Calculated properties

## Os$_2$P in Fm$\bar{3}$m, #225
PBE results
density: 15.70 g/cm³
cohesive energy: 6.60 eV/atom
states at Fermi level: 1.01 per eV per atom

## Na2Sn2S3 in C2/c
HSE06 results
calculated least direct gap: 1.47 eV

## Ca$_2$MnIrSi$_2$ in P2$_1$/m, #11
r²SCAN results
net magnetic moment: 0.00 μB per atom

## CsPaF$_6$ in Cmme, #67
r²SCAN results
density: 5.02 g/cm³
energy above competing phases: -38 meV/atom
cohesive energy: 5.44 eV/atom

## SiO2: α-quartz with 1 O and 1 P added, and 1 Si removed, in charge state +1, structure bf7c5b
Our DFT code (PBEsol) results
energy from the start: -0.02 eV

## H$_2$N–Si(μ-O)Si(O)(O)–CCH dimer subjected to +1% strain
VASP (PBE, initial state) results
O 1s shift: -0.32 eV
Si 2p shift of the right atom: 1.65 eV

## BaGdSb in I4/mmm
r2SCAN+rVV10 results
calculated band gap: 0.00 eV

## Ag Σ5(310) GB with B
PBE results
boundary energy: 0.251 J/m²
work of separation: 1.53 J/m²
segregation energy of the least bound solute: -0.469 eV
boundary expansion: 0.597 Å